DFT results

When the reaction [C4H9S]* + Ru(tmm)(CO)3 → [C4H9S]Ru(tmm)(CO)2* + CO (Ru(tmm)(CO)3 = tricarbonyl(trimethylenemethane)ruthenium) at a full inhibitor layer of butanethiol (bound by BuSH + OH* → C4H9S* + H2O; 4.1 per nm²) on amorphous MoO3 with 4.1 OH per nm² (a model of molybdenum's native oxide) (1.46 nm² cell, gas at 10 Pa) is calculated with transition-state theory on r²SCAN+rVV10 (remark: not checked against measurements; from a constrained structure, not a true saddle; one patch of a glass that a learned potential made; with estimated vibrations), the Arrhenius activation energy of the reaction from the adsorbed state at 250 °C is 2.40 eV, the log₁₀ of the Arrhenius prefactor for the surface reaction starting from the adsorbed state, in s⁻¹, at 250 °C is 14.0, the log10 of the surface reaction rate constant relative to the adsorbed state, k in s⁻¹, T = 250 °C is -9.1, the base-10 logarithm of the reverse rate coefficient in s⁻¹ at 250 °C is 4.9 and the log10 of the reaction probability at 250 °C is -20.5.

When the reaction O-H* + LaCp3 → O-La(C5H5)2* + CpH (LaCp3 = tris(cyclopentadienyl)lanthanum) at a full inhibitor layer of butanethiol (bound by BuSH + OH* → C4H9S* + H2O; 3.3 per nm²), less one molecule per cell, on amorphous HfO2 surface with an OH density of 6.7 nm⁻² (1.19 nm² cell, gas at 10 Pa) is calculated with transition-state theory on rev-vdW-DF2//r²SCAN+rVV10 (remark: not checked against measurements; one patch of a glass that a learned potential made; with estimated vibrations), the Arrhenius activation energy of the reaction from the adsorbed state at 250 °C is 0.70 eV, the log10 of the surface reaction rate constant relative to the adsorbed state, k in s⁻¹, T = 250 °C is 6.4, the base-10 logarithm of the reverse rate coefficient in s⁻¹ at 250 °C is 9.6, the Arrhenius activation energy for desorption of the gaseous product at 250 °C is 0.55 eV, the common logarithm of k_des in s⁻¹ for the volatile product at 250 °C is 11.0 and the log10 of the reaction probability at 250 °C is -0.6.

When the reaction O-H* + MoO2Cl2 → O-MoO2Cl* + HCl at a full inhibitor layer of (dimethylamino)dimethyl(3,3,3-trifluoropropyl)silane (bound by SiMe2(C2H4CF3)(NMe2) + H* → SiC5H10F3* + C2H7N; 2.1 per nm²), less one molecule per cell, on amorphous SiO2 surface with an OH density of 4.1 nm⁻² (1.45 nm² cell, gas at 10 Pa) is calculated with transition-state theory on r²SCAN+rVV10 (remark: not checked against measurements; one patch of a glass that a learned potential made; the slab has a lower form; with estimated vibrations), the Arrhenius activation energy of the reaction from the adsorbed state at 400 °C is 0.81 eV, the log₁₀ of the Arrhenius prefactor for the surface reaction starting from the adsorbed state, in s⁻¹, at 400 °C is 13.2, the log10 of the surface reaction rate constant relative to the adsorbed state, k in s⁻¹, T = 400 °C is 7.1, the base-10 logarithm of the reverse rate coefficient in s⁻¹ at 400 °C is 11.4 and the log10 of the reaction probability at 400 °C is -5.9.

When the reaction [C6H6N]* + Ru(EtCp)2 → EtCp* + [C6H6N]Ru(EtCp) (Ru(EtCp)2 = bis(ethylcyclopentadienyl)ruthenium) at a full inhibitor layer of aniline (bound by aniline + OH* → C6H6N* + H2O; 3.3 per nm²) on hydroxylated hexagonal La2O3(0001) (10.0 OH/nm²) (1.20 nm² cell, gas at 10 Pa) is calculated with transition-state theory on optB88-vdW//r²SCAN+rVV10 (remark: not checked against measurements; from a constrained structure, not a true saddle; the slab has a lower form; the surface has many forms, and lower ones may exist; with estimated vibrations), the Arrhenius activation energy of the reaction from the adsorbed state at 250 °C is 5.45 eV, the log10 of the surface reaction rate constant relative to the adsorbed state, k in s⁻¹, T = 250 °C is -39.7 and the log10 of the reaction probability at 250 °C is -49.4.

When the reaction Ir(MeCp)(chd) → C12H14Ir* + H* (by C-H scission; Ir(MeCp)(chd) = (1,3-cyclohexadiene)(methylcyclopentadienyl)iridium) on bare Ru(0001) (1.01 nm² cell, gas at 10 Pa) is calculated with transition-state theory on rev-vdW-DF2//r²SCAN+rVV10 (remark: this method missed its lab check on sticking probabilities; a higher saddle may lie on the way; crowded by its periodic images; the adsorbed molecule has a nearly broken bond; with estimated vibrations), the Arrhenius activation energy of the reaction from the adsorbed state at 250 °C is 1.02 eV and the log10 of the surface reaction rate constant relative to the adsorbed state, k in s⁻¹, T = 250 °C is 4.5.

When the reaction [C4H9S]* + LaCp3 → C5H5* + [C4H9S]La(C5H5)2 (LaCp3 = tris(cyclopentadienyl)lanthanum) at a full inhibitor layer of butanethiol (bound by BuSH → C4H9S* + ½ H2; 5.6 per nm²), less one molecule per cell, on bare TiN(100) surface (1.78 nm² cell, gas at 10 Pa) is calculated with transition-state theory on optB88-vdW//r²SCAN+rVV10 (remark: not checked against measurements; from a constrained structure, not a true saddle; the reference layer relaxed to a lower form; the top may be a constrained point on the way into the layer; with estimated vibrations), the Arrhenius activation energy of the reaction from the adsorbed state at 250 °C is 2.00 eV, the log10 of the surface reaction rate constant relative to the adsorbed state, k in s⁻¹, T = 250 °C is -6.2 and the log10 of the reaction probability at 250 °C is -13.4.

We ran transition-state theory on HSE06-D3(BJ)//r²SCAN+rVV10 on the reaction Ru(EtCp)* + H2 → RuH(EtCp)* + H* (with that H on an atom that held the fragment) on β-Si3N4(0001) with 6.0 OH and 6.0 NH per nm², carrying the product of O-H* + Ru(EtCp)(NC4H4) → O-Ru(EtCp)* + pyrrole (1.50 nm² cell, gas at 10 Pa) (remark: not checked against measurements; the slab has a lower form) and found that its Arrhenius activation energy of the reaction from the adsorbed state at 250 °C is 1.03 eV, its log10 of the surface reaction rate constant relative to the adsorbed state, k in s⁻¹, T = 250 °C is 3.0, its base-10 logarithm of the reverse rate coefficient in s⁻¹ at 250 °C is 8.1 and its log10 of the forward rate per site in s⁻¹ at 250 °C, ignoring the reverse reaction is -1.9.

We ran transition-state theory on r²SCAN+rVV10 on the reaction Ru(EtCp)2 → C14H17Ru* + H* (by C-H scission; Ru(EtCp)2 = bis(ethylcyclopentadienyl)ruthenium) on bare NiAl(110) surface (0.92 nm² cell, gas at 10 Pa) (remark: this method missed its lab check on sticking probabilities; crowded by its periodic images) and found that its Arrhenius activation energy of the reaction from the adsorbed state at 250 °C is 0.63 eV, its log₁₀ of the Arrhenius prefactor for the surface reaction starting from the adsorbed state, in s⁻¹, at 250 °C is 12.7, its log10 of the surface reaction rate constant relative to the adsorbed state, k in s⁻¹, T = 250 °C is 6.6, its base-10 logarithm of the reverse rate coefficient in s⁻¹ at 250 °C is 10.5 and its log10 of the reaction probability at 250 °C is -2.1.

When the reaction CCTBA → Co2(CO)5(C6H10)* + CO* (CCTBA = dicobalt hexacarbonyl tert-butylacetylene) at a full inhibitor layer of aniline (bound by aniline → C6H6N* + ½ H2; 5.4 per nm²), less one molecule per cell, on clean (111) facet of Cu (1.48 nm² cell, gas at 10 Pa) is calculated with transition-state theory on optB88-vdW//r²SCAN+rVV10 (remark: not checked against measurements; a higher saddle may lie on the way; a surface atom is drawn up, over an unknown barrier; an unconfirmed saddle; with estimated vibrations), the Arrhenius activation energy of the reaction from the adsorbed state at 250 °C is 2.91 eV, the log10 of the surface reaction rate constant relative to the adsorbed state, k in s⁻¹, T = 250 °C is -13.4 and the log10 of the forward rate per site in s⁻¹ at 250 °C, ignoring the reverse reaction is -19.1.

We ran transition-state theory on r²SCAN+rVV10 on the reaction MoCl5 → MoCl4* + Cl* at a full inhibitor layer of CF3C2H4SH (bound by CF3C2H4SH → C3H4SF3* + ½ H2; 6.1 per nm²) on clean (110) facet of W (1.48 nm² cell, gas at 10 Pa) (remark: not checked against measurements; an inhibitor lifts off the surface, over an unknown barrier; from a constrained structure, not a true saddle; includes a rearrangement of the surface; the inhibitors move aside, over an unknown barrier; the top may be a constrained point on the way into the layer; with estimated vibrations) and found that its Arrhenius activation energy of the reaction from the adsorbed state at 400 °C is 3.64 eV, its log₁₀ of the Arrhenius prefactor for the surface reaction starting from the adsorbed state, in s⁻¹, at 400 °C is 11.8, its log10 of the surface reaction rate constant relative to the adsorbed state, k in s⁻¹, T = 400 °C is -15.5 and its log10 of the reaction probability at 400 °C is -30.5.

When the reaction [C8H18O3P]H* + MoCl5 → [C8H18O3P]MoCl4* + HCl at a full inhibitor layer of octylphosphonic acid (bound by OctPO3H2 → OctPO3H2*; 4.5 per nm²) on amorphous Al2O3 with 7.2 OH per nm² (1.11 nm² cell, gas at 10 Pa) is calculated with transition-state theory on r²SCAN+rVV10 (remark: not checked against measurements; from a constrained structure, not a true saddle; one patch of a glass that a learned potential made; the reference layer relaxed to a lower form; the slab has a lower form; with estimated vibrations), the Arrhenius activation energy of the reaction from the adsorbed state at 400 °C is 2.51 eV, the log₁₀ of the Arrhenius prefactor for the surface reaction starting from the adsorbed state, in s⁻¹, at 400 °C is 10.3, the log10 of the surface reaction rate constant relative to the adsorbed state, k in s⁻¹, T = 400 °C is -8.5 and the log10 of the reaction probability at 400 °C is -22.6.

When the reaction Ru(EtCp)2 → C14H17Ru* + H* (by C-H scission, on the surface's metal atoms; Ru(EtCp)2 = bis(ethylcyclopentadienyl)ruthenium) at a full inhibitor layer of (dimethylamino)trimethylsilane (bound by SiMe3(NMe2) → SiC3H9* + C2H6N*; 1.1 per nm²) on Mo(110), with half a layer of O in threefold hollows (2×1) (1.82 nm² cell, gas at 10 Pa) is calculated with transition-state theory on optB88-vdW//r²SCAN+rVV10 (remark: not checked against measurements; an unconfirmed saddle; the inhibitors move aside, over an unknown barrier; with estimated vibrations), the Arrhenius activation energy of the reaction from the adsorbed state at 250 °C is 1.32 eV, the log10 of the surface reaction rate constant relative to the adsorbed state, k in s⁻¹, T = 250 °C is 0.8, the base-10 logarithm of the reverse rate coefficient in s⁻¹ at 250 °C is 10.1 and the log10 of the reaction probability at 250 °C is -8.0.

We ran transition-state theory on optB88-vdW//r²SCAN+rVV10 on the reaction O-H* + Mo(MeCp)(CO)2(NO) → O-Mo(CO)2(NO)* + MeCpH (Mo(MeCp)(CO)2(NO) = dicarbonyl(methylcyclopentadienyl)(nitrosyl)molybdenum) on amorphous Ta2O5 surface with an OH density of 4.7 nm⁻² (1.27 nm² cell, gas at 10 Pa) (remark: r2SCAN+rVV10 missed its lab check on sticking probabilities; an upper limit; one patch of a glass that a learned potential made; the slab has a lower form) and found that its Arrhenius activation energy of the reaction from the adsorbed state at 250 °C is 1.02 eV, its log10 of the surface reaction rate constant relative to the adsorbed state, k in s⁻¹, T = 250 °C is 3.4 and its log10 of the reaction probability at 250 °C is -2.8.

When the reaction Ru(EtCp)2 → C14H17Ru* + H* (by C-H scission; Ru(EtCp)2 = bis(ethylcyclopentadienyl)ruthenium) at a full inhibitor layer of (dimethylamino)trimethylsilane (bound by SiMe3(NMe2) → SiC5H14N* + ½ H2; 2.0 per nm²), less one molecule per cell, on bare Rh(111) (0.99 nm² cell, gas at 10 Pa) is calculated with transition-state theory on r²SCAN+rVV10 (remark: not checked against measurements; crowded by its periodic images; r2SCAN+rVV10's magnetism here may be an artefact; with estimated vibrations), the Arrhenius activation energy of the reaction from the adsorbed state at 250 °C is 0.49 eV, the log₁₀ of the Arrhenius prefactor for the surface reaction starting from the adsorbed state, in s⁻¹, at 250 °C is 13.0 and the log10 of the surface reaction rate constant relative to the adsorbed state, k in s⁻¹, T = 250 °C is 8.3.

When the reaction MoO2Cl2 → MoO2Cl* + Cl* at a full inhibitor layer of (dimethylamino)trimethylsilane (bound by SiMe3(NMe2) → SiC5H14N* + ½ H2; 1.9 per nm²), less one molecule per cell, on bare Ir(111) (1.59 nm² cell, gas at 10 Pa) is calculated with transition-state theory on rev-vdW-DF2//r²SCAN+rVV10 (remark: not checked against measurements; with estimated vibrations), the Arrhenius activation energy of the reaction from the adsorbed state at 400 °C is 0.05 eV, the log10 of the surface reaction rate constant relative to the adsorbed state, k in s⁻¹, T = 400 °C is 12.8, the base-10 logarithm of the reverse rate coefficient in s⁻¹ at 400 °C is 11.7 and the log10 of the forward rate per site in s⁻¹ at 400 °C, ignoring the reverse reaction is 4.2.

When the reaction HfCl4 → HfCl3* + Cl* at a full inhibitor layer of butanethiol (bound by BuSH → C4H9S* + H*; 3.6 per nm²), less one molecule per cell, on adsorbate-free (111) surface of CoSi2 whose outermost trilayer is Si-Co-Si (1.10 nm² cell, gas at 10 Pa) is calculated with transition-state theory on r²SCAN+rVV10 (remark: not checked against measurements; from a constrained structure, not a true saddle; the top may be a constrained point on the way into the layer; with estimated vibrations), the Arrhenius activation energy of the reaction from the adsorbed state at 250 °C is 0.19 eV, the log₁₀ of the Arrhenius prefactor for the surface reaction starting from the adsorbed state, in s⁻¹, at 250 °C is 13.0, the log10 of the surface reaction rate constant relative to the adsorbed state, k in s⁻¹, T = 250 °C is 11.2, the base-10 logarithm of the reverse rate coefficient in s⁻¹ at 250 °C is 8.5 and the log10 of the forward rate per site in s⁻¹ at 250 °C, ignoring the reverse reaction is 3.8.

When the reaction N-H* + Hf(NEtMe)4 → N-Hf(NEtMe)3* + HNEtMe (Hf(NEtMe)4 = tetrakis(ethylmethylamido)hafnium) on NH2- and H-passivated Si(100)-(2×1) with one of each on every dimer and the NH2 groups lined up on a single side of the row (1.18 nm² cell, gas at 10 Pa) is calculated with transition-state theory on HSE06-D3(BJ)//r²SCAN+rVV10 (remark: r2SCAN+rVV10 missed its lab check on sticking probabilities; crowded by its periodic images), the Arrhenius activation energy of the reaction from the adsorbed state at 250 °C is 0.22 eV, the log10 of the surface reaction rate constant relative to the adsorbed state, k in s⁻¹, T = 250 °C is 10.0, the base-10 logarithm of the reverse rate coefficient in s⁻¹ at 250 °C is 8.6 and the log10 of the reaction probability at 250 °C is -2.1.